DFT results

[r2SCAN+rVV10] am-SiO2 with a surface OH concentration of 4.1 per nm², N atom (in a molecule with no bond to the surface; bonded to 2 C and Si; accepting an H bond from O) of intact adsorbed SiH2(NEt2)2, areal coverage of 0.69 per square nanometer (remark: one small patch, and a learned potential made the glass; the surface is metastable, as it has a lower form): bond length N-C = 1.48 Å, bond length N-Si = 1.74 Å, hydrogen-bond length from H to its acceptor (accepted from O) = 1.80 Å, height above the adsorbate-free surface's top heavy atom = 0.7 Å
[ωB97X-D3(BJ)] reactant complex of the gas-phase reaction Al(CH3CH(CH3)O)(CH3)2 + Si(OH)2(OSiH3)2 → Al(OSi(OH)(OSiH3)2)(CH3)2 + CH3CH(CH3)OH, singlet; second reactant: a molecular model of a geminal silanol; surface modeled: silica: Al-O distance (bond that the reaction breaks) = 1.77 Å, Al-O Mayer bond order (bond that the reaction breaks) = 0.88, H-O distance (bond that the reaction breaks) = 1.00 Å, H-O Mayer bond order (bond that the reaction breaks) = 0.82, Al-O distance (bond that the reaction forms) = 3.23 Å, Al-O Mayer bond order (bond that the reaction forms) = 0.04
[r²SCAN] a-InGaZnO4 (cooling rate 270 K/ps), Ga atom (neighbours O at 1.78, 1.84, 1.92 and 1.93 Å; nearest metal Ga at 2.73 Å; 2.01 Å from the defect) at an O vacancy (charge +2; the missing O was bonded to 1 Ga and 2 Zn; nearest metals Ga at 2.0 Å, Ga at 3.0 Å, Zn at 3.0 Å, Zn at 3.0 Å and Ga at 3.1 Å) (remark: not checked against measurements; a learned potential made the glass; includes a lasting rearrangement of the glass; without the cell's charged background, about 0.2 eV higher per unit of positive charge; with the core hole its sign may differ): initial-state Ga 1s binding-energy shift (relative to its element's mean in the defect-free film) = 0.76 eV, initial-state Ga 1s binding-energy shift (relative to the same atom without the defect) = 0.58 eV
[DD-PBE0] interstitial H in a non-crystalline In-Ga-Zn mixed oxide (In:Ga:Zn = 5:1:6 by moles of metal), sample #5 (162 atoms), Fermi level at the CBM, relative to ½H2 (remark: a learned potential made the glass; not checked against measurements): formation energy at the most stable site (charge +1) = -0.79 eV, formation energy at the most stable site (charge -1, counting only the hydride at -1) = 0.25 eV, formation energy at the most stable site (charge -1, as a hydroxyl beside two trapped electrons) = -0.24 eV
[one-shot HSE06 on r2SCAN+rVV10 orbitals and geometries] a free-standing (112) film of 8 cation layers cut from tetragonal (P42/nmc) ZrO2, indexed on a 3.6 × 3.6 × 5.2 Å cell, with 3 H2O taken up on each face per 37 Å² cell (remark: not checked against measurements; it may have no barrier to the lower form; some molecules are loosely bound and turn easily; sensitive to the arrangement of H; only metastable; the k-mesh can miss a band edge): electron affinity (from the bulk band edge, mean of both faces) = 2.16 eV
[rev-vdW-DF2] splitting of an adsorbed N2 molecule into 2 N adatoms on Cu(111) (remark: this method missed its lab check): activation barrier from the adsorbed reactant = 3.81 eV, energy of the transition state relative to the gas-phase reactant = 3.74 eV
[r2SCAN+rVV10] InMe3 adsorbed on amorphous HfO2 with 6.7 OH per nm², associative (non-dissociative) adsorption at 0.84 nm⁻² (remark: one small patch, and a learned potential made the glass): shortest bond from adsorbate In to surface O = 2.35 Å, largest change in In-C bond length on adsorption = 0.050 Å
[scalar-relativistic r2SCAN] an isolated pair of neutral Fe and Rb atoms, lowest electronic state found: energy of the next electron configuration found above the lowest (1.3 Å apart) = 0.77 eV, energy of the next electron configuration found above the lowest (1.4 Å apart) = 0.95 eV, energy of the next electron configuration found above the lowest (1.5 Å apart) = 0.92 eV, energy of the next electron configuration found above the lowest (1.6 Å apart) = 0.49 eV, energy of the next electron configuration found above the lowest (1.8 Å apart) = 0.09 eV, energy of the next electron configuration found above the lowest (2 Å apart) = 0.21 eV
[scalar-relativistic LDA] an isolated pair of neutral P and Re atoms, lowest electronic state found, head-on collision, by centre-of-mass energy (remark: not checked against measurements): distance of closest approach (at 1000 eV) = 0.573 Å, distance of closest approach (at 3000 eV) = 0.4037 Å
[transition-state theory on HSE06-D3(BJ)//r2SCAN+rVV10] a-Si3N4 with an areal density of 4.3 per nm² for NH2 and 4.3 per nm² for NH, reaction N-H* + MoCl5 → N-MoCl4* + HCl at a full inhibitor layer of CF3C2H4SH (bound by CF3C2H4SH + NH2* → C3H4SF3* + NH3; 3.4 per nm²), cell footprint 1.16 nm², gas pressure set to 10 Pa (remark: not checked against measurements; from a constrained structure, not a true saddle; its edge-sharing tetrahedra may be unusually reactive; one patch of a glass that a learned potential made; the slab has a lower form; with estimated vibrations): log10 of the rate constant of the reaction from the adsorbed state in s⁻¹ (400 °C) = 3.0
[ωB97M-V without VV10//ωB97X-D3(BJ)] gaseous Rh(thd)(CO)2, name: dicarbonyl(2,2,6,6-tetramethyl-3,5-heptanedionato)rhodium (remark: not checked against measurements): mean static electronic polarizability = 31.1 Å³
[LAK on r2SCAN geometries] amorphous oxide with a metal composition of In:Ga:Zn = 3:1:2, In atom (bonded to 5 O; to 4 O without the defect; 3.44 Å from the defect) at interstitial H (charge +1; as a hydroxyl; nearest metals In at 2.5 Å, Zn at 2.5 Å, Zn at 2.5 Å, Ga at 2.7 Å and Ga at 3.0 Å) (remark: such values missed their lab check, which had only other elements; a learned potential made the glass): quadrupole coupling C_Q of ¹¹⁵In = 165 MHz
[PBE0-D3(BJ)//ωB97X-D3(BJ)] gas-phase ion-pair formation e⁻ + Mo(allyl)3 → Mo(allyl)2⁺ + allyl⁻ + e⁻ (remark: not checked against measurements): thermochemical threshold energy at 0 K = 8.34 eV
[GGA-PBEsol] B20 CoSi (No. 198), Hf replacing Co (remark: not checked against measurements): lowest principal value of the elastic dipole (positive if it expands the crystal) = 21.3 eV, middle principal value of the elastic dipole (positive if it expands the crystal) = 21.3 eV, highest principal value of the elastic dipole (positive if it expands the crystal) = 28.5 eV
[scalar-relativistic Hartree-Fock] pair of neutral Cs and Bi atoms in vacuum, lowest unrestricted SCF solution located (remark: unlike r2SCAN's): net number of unpaired spins (0.7 Å apart) = 4, net number of unpaired spins (0.8 Å apart) = 6, net number of unpaired spins (2.6 Å apart) = 2
[r²SCAN] interstitial F in non-crystalline Ga-Zn oxide of metal ratio Ga:Zn = 2:1, site occupied as fluoride at defect charge -1, F bound 1.83 Å from Ga and 2.28 Å from Zn, electron chemical potential at the CBM, ½F2 reference state (remark: a learned potential made the glass; not checked against measurements; one site in one model): formation energy (charge -1) = -3.64 eV
[PBE0-D3(BJ) on r2SCAN+rVV10 geometries] amorphous Si2N2O network, reaction Si-N + NH3 → Si-NH2 + H-N of one molecule with one Si-N bond, one typical site, r(Si–N) = 1.69 Å, CN of attacked Si = 1 O + 3 N, CN of leaving N = 3 Si, θ(Si–N–Si) = 90°, 156° from the reacting bond (remark: the same calculation in r2SCAN+rVV10 missed its lab check on reaction energies; a learned potential made the glass; other bonds change too; the attacked bond doesn't fully break): reaction energy (from the free gas and the empty glass, negative if favourable) = 1.43 eV
[PBE0-D3(BJ)] the gas-phase reaction TeHI → TeH + I (remark: spin-orbit coupling is treated only roughly): bond dissociation enthalpy at 298 K = 162.3 kJ/mol, reaction entropy at 298 K and 1 bar = 102 J/(mol K)
[HSE06 (partly with r2SCAN force constants) + T-matrix and Boltzmann transport] 3C-SiC (No. 216), F in an interstitial position, net charge +1 per defect, number density 1 x 10^20/cm^3, scattering by free charge carriers excluded (remark: the same calculation in r2SCAN missed its lab check on dopants that give free carriers; the defect's scattering is probably a little low; may not be converged in the phonon mesh; from a small supercell, whose images affect the defect strongly; rough, as an atom is too loosely held to be harmonic): lattice thermal conductivity at 300 K (free paths limited by boundaries to 20 nm) = 33.9 W/(m K), lattice thermal conductivity at 300 K (free paths limited by boundaries to 100 nm) = 84.7 W/(m K), lattice thermal conductivity at 300 K (free paths limited by boundaries to 1000 nm) = 164 W/(m K)
[detailed balance with unit sticking on r2SCAN+rVV10//rev-vdW-DF2] Si2Cl6/CoSi2(111) (Si-terminated) (remark: the same calculation in rev-vdW-DF2 missed its lab check on binding energies): log10 of the desorption rate constant in s⁻¹ (200 °C) = 12.3, log10 of the desorption rate constant in s⁻¹ (300 °C) = 13.0, log10 of the desorption rate constant in s⁻¹ (400 °C) = 13.5
[r2SCAN+rVV10] isolated ZnO(10-10) slab of 6 cation planes built from the P6_3mc wurtzite phase, (2×1) cell, 1 NH3(ads)/34 Å² on each side (remark: not checked against measurements; sensitive to the arrangement of H): effective coordination number in cation layer 1 (counted from the face with the higher vacuum level) = 3.7, effective coordination number in cation layer 2 (counted from the face with the higher vacuum level) = 4.0, effective coordination number in cation layer 3 (counted from the face with the higher vacuum level) = 4.0, effective coordination number in cation layer 4 (counted from the face with the higher vacuum level) = 4.0, effective coordination number in cation layer 5 (counted from the face with the higher vacuum level) = 4.0, effective coordination number in cation layer 6 (counted from the face with the higher vacuum level) = 3.7
[RPBE] AlN (No. 186), ordered Sc-for-Al substitution (1 per 4 Al sites), wurtzite phase, neutral P3m1 Al3ScN4 cell with complete (0001) layers of Sc, sheared on the (10-10) plane in the [-12-10] direction, remaining stresses relaxed to zero: true shear stress (at 21% shear strain) = 12.9 GPa, true shear stress (at 22.8% shear strain) = 12.8 GPa, true shear stress (at 24.5% shear strain) = 12.4 GPa
[r2SCAN+rVV10//rev-vdW-DF2] SiOCH(CH2N(CH3)2)(CH3) adsorbed on Ni/Si-terminated NiSi(010) (axes b < a < c) (remark: the same calculation in rev-vdW-DF2 missed its lab check): formation energy (against CH4(g), NH3(g), H2O(g), SiH4(g) and H2(g)) = 2.44 eV
[HSE06 (partly with r2SCAN force constants) + T-matrix and Boltzmann transport] zinc-blende InP (No. 216), As replacing P, neutral, defect concentration 1 × 10²⁰ cm⁻³ (remark: the same calculation in r2SCAN missed its lab check): reduction of the lattice thermal conductivity at 300 K = 33 %, added thermal resistivity at 300 K = 6.8 m K/kW